{"compound": "alpha-quartz silicon(IV) oxide", "space_group": "#154", "system": "B–Cu complex (B_Si–Cu_i), net spin 0 μB at charge 0 and 1 μB at charge -1", "method": "DFT (r2SCAN)", "remark": "one charge is never the lowest (negative U); such values missed their lab check", "Franck–Condon relaxation energy in charge state 0 after a vertical transition from charge state -1 [eV]": 2.84, "Huang–Rhys factor for lattice relaxation after the charge-state change -1 → 0, evaluated in charge state 0": 80, "effective phonon energy at charge 0, 0/-1 configuration coordinate [meV]": 32, "effective phonon energy at charge -1, 0/-1 configuration coordinate [meV]": 30, "emission FWHM at 0 K for hole capture in charge state -1 [eV]": 0.68}
{"compound": "β-gallium sesquioxide", "space_group": "#12", "system": "Be incorporated on the Ga sublattice (Be_Ga), on the Ga site with 4 O neighbours at a mean 1.84 Å, net spin 2 μB at charge +1 and 1 μB at charge 0", "method": "DD-r2SCAN", "remark": "the same atoms are lower as another defect; the carrier changes its orbital on the way; from an extrapolated curve; such barriers missed their lab check, and real ones can be far lower", "classical electron capture barrier at charge +1 from the configuration coordinate diagram [eV]": 1.45}